{"compound": "FeNiP2S6", "space_group": "C2", "method": "PBEsol", "remark": "doubtful: it includes the strain energy of another functional's geometry", "E_form [eV per atom]": -0.27}
{"compound": "RbEu2Nb3O10", "space_group": "P4/mmm", "method": "PBE+U", "E_form [eV per atom]": -3.14}
{"compound": "GeSi2C2", "space_group": "R3m", "method": "MS2", "remark": "doubtful: it includes the strain energy of another functional's geometry", "E_form [eV per atom]": 0.24}
{"compound": "IrPdGe2", "space_group": "P21", "method": "r2SCAN", "remark": "doubtful: it includes the strain energy of another functional's geometry", "E_form [eV per atom]": -0.19}
{"compound": "Ga4TeSe3", "space_group": "P-3m1", "system": "P-3m1 order with 17% unlike pairs", "method": "r2SCAN+D3(BJ)", "E_form [eV per atom]": -0.59}
{"compound": "LuAgZnP2", "space_group": "P3m1", "method": "PET-MAD-S 1.6 (machine-learned potential)", "E_form [eV per atom]": -0.76}
{"compound": "MgMnSn2H6", "space_group": "Amm2", "method": "MACE-MPA-0 (machine-learned potential)", "E_form [eV per atom]": 0.21}
{"compound": "Mo4S3Se4Te", "space_group": "P3m1", "method": "PET-OMAD-S (machine-learned potential)", "remark": "doubtful: it includes the strain energy of another functional's geometry", "E_form [eV per atom]": -0.73}
{"compound": "In3Ga2AlAs6", "space_group": "Cm", "method": "PBE", "E_form [eV per atom]": -0.29}
{"compound": "YInSi2O7", "space_group": "C2", "method": "SevenNet-0 (machine-learned potential)", "E_form [eV per atom]": -2.77}
{"compound": "GaTe", "space_group": "F-43m", "method": "LDA", "E_form [eV per atom]": 0.04, "expt.": "GaTe (C2/m): formation enthalpy = -78.8 kJ/mol (298 K, calorimetry)"}
{"compound": "In2Ga3P5", "space_group": "R3m", "method": "LDA", "remark": "doubtful: it includes the strain energy of another functional's geometry", "E_form [eV per atom]": -0.29}